Simulation summary

GGA-PBE run on K2TaNbO6 in I4mm (remark: doubtful: it includes the strain energy of another functional's geometry) finished: energy of mixing from KNbO3 and KTaO3 in the P4mm structure = 3.287 meV/atom